[r²SCAN] As2Ca [Pnma]: principal EFG component Vzz at the Ca site = 1.02 ×10²¹ V/m², η of the EFG at Ca = 0.42, magnitude of the Ca quadrupole coupling constant = 1.00 MHz, maximum calcium nuclear quadrupole resonance (NQR) frequency = 0.211 MHz
[r²SCAN+rVV10] orthorhombic I [Cmce]: principal EFG component Vzz at the I site = 115 ×10²¹ V/m², η of the EFG at I = 0.35, magnitude of the I quadrupole coupling constant = 1911 MHz, maximum iodine nuclear quadrupole resonance (NQR) frequency = 561 MHz
[r²SCAN] CoHf2Zr [P4/mmm]: principal EFG component Vzz at the Hf site = 4.83 ×10²¹ V/m², η of the EFG at Hf = 0.00, magnitude of the Hf quadrupole coupling constant = 393 MHz, maximum hafnium nuclear quadrupole resonance (NQR) frequency = 84.3 MHz, principal EFG component Vzz at the Zr site = -0.22 ×10²¹ V/m², η of the EFG at Zr = 0.00
[r²SCAN] SrZnAl3 [Cmcm]: principal EFG component Vzz at the Sr site = 2.23 ×10²¹ V/m², η of the EFG at Sr = 0.05, magnitude of the Sr quadrupole coupling constant = 16.4 MHz, maximum strontium nuclear quadrupole resonance (NQR) frequency = 2.74 MHz, principal EFG component Vzz at the Zn site = -3.04 ×10²¹ V/m², η of the EFG at Zn = 0.11
[r²SCAN] Ag3Ga6Zn [P-3m1]: principal EFG component Vzz at the Zn site = -3.07 ×10²¹ V/m², η of the EFG at Zn = 0.00, magnitude of the Zn quadrupole coupling constant = 9.05 MHz, maximum zinc nuclear quadrupole resonance (NQR) frequency = 2.72 MHz
[r²SCAN] Al3InV12 [Pmmm]: principal EFG component Vzz at the In site = 2.08 ×10²¹ V/m², η of the EFG at In = 0.37, magnitude of the In quadrupole coupling constant = 38.9 MHz, maximum indium nuclear quadrupole resonance (NQR) frequency = 6.41 MHz
[r²SCAN+rVV10] AgBi [P63/mmc]: principal EFG component Vzz at the Ag site = -2.90 ×10²¹ V/m², η of the EFG at Ag = 0.00, principal EFG component Vzz at the Bi site = 13.8 ×10²¹ V/m², η of the EFG at Bi = 0.00, magnitude of the Bi quadrupole coupling constant = 141 MHz, maximum bismuth nuclear quadrupole resonance (NQR) frequency = 23.4 MHz
[r²SCAN+rVV10] Ag4Cl3I [I-42m]: principal EFG component Vzz at the Ag site = 1.23 ×10²¹ V/m², η of the EFG at Ag = 0.01, principal EFG component Vzz at the I site = 0.95 ×10²¹ V/m², η of the EFG at I = 0.00, magnitude of the I quadrupole coupling constant = 15.9 MHz, maximum iodine nuclear quadrupole resonance (NQR) frequency = 4.77 MHz
[r²SCAN] GaPdSr4 [C2/c]: principal EFG component Vzz at the Pd site = 4.73 ×10²¹ V/m², η of the EFG at Pd = 0.93, magnitude of the Pd quadrupole coupling constant = 75.5 MHz, maximum palladium nuclear quadrupole resonance (NQR) frequency = 20.2 MHz, principal EFG component Vzz at the Ga site = 5.91 ×10²¹ V/m², η of the EFG at Ga = 0.14
[r²SCAN] Cu4GdTl [F-43m]: principal EFG component Vzz at the Gd site = -0.03 ×10²¹ V/m², principal EFG component Vzz at the Cu site = -5.65 ×10²¹ V/m², η of the EFG at Cu = 0.00, magnitude of the Cu quadrupole coupling constant = 30.1 MHz, maximum copper nuclear quadrupole resonance (NQR) frequency = 15.0 MHz, principal EFG component Vzz at the Tl site = -0.24 ×10²¹ V/m²
[r²SCAN+rVV10] C6H3KN2O4 [Cc]: principal EFG component Vzz at the K site = -3.01 ×10²¹ V/m², η of the EFG at K = 0.47, magnitude of the K quadrupole coupling constant = 4.39 MHz, maximum potassium nuclear quadrupole resonance (NQR) frequency = 2.27 MHz
[r²SCAN+rVV10] K2NaLiSe2 [Ibam]: principal EFG component Vzz at the Se site = 2.34 ×10²¹ V/m², η of the EFG at Se = 0.29
[r²SCAN+rVV10] Rb2K2HgP2 [R-3m]: principal EFG component Vzz at the Rb site = 0.60 ×10²¹ V/m², η of the EFG at Rb = 0.00, magnitude of the Rb quadrupole coupling constant = 1.93 MHz, maximum rubidium nuclear quadrupole resonance (NQR) frequency = 0.965 MHz, principal EFG component Vzz at the K site = 3.16 ×10²¹ V/m², η of the EFG at K = 0.00
[r²SCAN] KHTeOF4 [P21]: principal EFG component Vzz at the K site = 1.80 ×10²¹ V/m², η of the EFG at K = 0.52, magnitude of the K quadrupole coupling constant = 2.62 MHz, maximum potassium nuclear quadrupole resonance (NQR) frequency = 1.37 MHz, principal EFG component Vzz at the H site = 3.48 ×10²¹ V/m², η of the EFG at H = 0.11
[r²SCAN+U+rVV10] Br4Fe3O4Sb2 [Cmce]: principal EFG component Vzz at the Sb site = -39.8 ×10²¹ V/m², η of the EFG at Sb = 0.53, magnitude of the Sb quadrupole coupling constant = 522 MHz, maximum antimony nuclear quadrupole resonance (NQR) frequency = 149 MHz
[r²SCAN] Ba4Ga3Ni [Pmm2]: principal EFG component Vzz at the Ni site = 2.80 ×10²¹ V/m², η of the EFG at Ni = 0.38, magnitude of the Ni quadrupole coupling constant = 11.0 MHz, maximum nickel nuclear quadrupole resonance (NQR) frequency = 5.61 MHz
[r²SCAN] GdPdAl [Pnma]: principal EFG component Vzz at the Gd site = 10.8 ×10²¹ V/m², η of the EFG at Gd = 0.03, magnitude of the Gd quadrupole coupling constant = 331 MHz, maximum gadolinium nuclear quadrupole resonance (NQR) frequency = 165 MHz, principal EFG component Vzz at the Pd site = 14.4 ×10²¹ V/m², η of the EFG at Pd = 0.27
[r²SCAN] Ba2GaSn2 [Amm2]: principal EFG component Vzz at the Ga site = -4.68 ×10²¹ V/m², η of the EFG at Ga = 0.77, magnitude of the Ga quadrupole coupling constant = 19.4 MHz, maximum gallium nuclear quadrupole resonance (NQR) frequency = 10.6 MHz
[r²SCAN] K2O6PdRh2 [C2/m]: principal EFG component Vzz at the K site = -4.25 ×10²¹ V/m², η of the EFG at K = 0.05, magnitude of the K quadrupole coupling constant = 6.19 MHz, maximum potassium nuclear quadrupole resonance (NQR) frequency = 3.10 MHz, principal EFG component Vzz at the Rh site = -1.53 ×10²¹ V/m², η of the EFG at Rh = 0.08
[r²SCAN] Pd6SiY2 [R-3m]: principal EFG component Vzz at the Y site = 1.33 ×10²¹ V/m², η of the EFG at Y = 0.00, principal EFG component Vzz at the Pd site = -8.08 ×10²¹ V/m², η of the EFG at Pd = 0.67, magnitude of the Pd quadrupole coupling constant = 129 MHz, maximum palladium nuclear quadrupole resonance (NQR) frequency = 36.0 MHz
[r²SCAN] ZrPd9Cu2 [P4/mmm]: principal EFG component Vzz at the Zr site = -1.31 ×10²¹ V/m², η of the EFG at Zr = 0.00, magnitude of the Zr quadrupole coupling constant = 5.56 MHz, maximum zirconium nuclear quadrupole resonance (NQR) frequency = 1.67 MHz, principal EFG component Vzz at the Cu site = 0.01 ×10²¹ V/m²
[r²SCAN+rVV10] BrCl3MgTl2 [Immm]: principal EFG component Vzz at the Br site = 9.87 ×10²¹ V/m², η of the EFG at Br = 0.25, magnitude of the Br quadrupole coupling constant = 73.7 MHz, maximum bromine nuclear quadrupole resonance (NQR) frequency = 37.2 MHz
[r²SCAN] MnMoSc [Imma]: principal EFG component Vzz at the Sc site = -0.82 ×10²¹ V/m², η of the EFG at Sc = 0.88, magnitude of the Sc quadrupole coupling constant = 4.38 MHz, maximum scandium nuclear quadrupole resonance (NQR) frequency = 0.861 MHz, principal EFG component Vzz at the Mo site = 9.99 ×10²¹ V/m², η of the EFG at Mo = 0.42
[r²SCAN+U] Co2F11Pb2Rb [Imm2]: principal EFG component Vzz at the Co site = 22.5 ×10²¹ V/m², η of the EFG at Co = 0.18, magnitude of the Co quadrupole coupling constant = 228 MHz, maximum cobalt nuclear quadrupole resonance (NQR) frequency = 48.7 MHz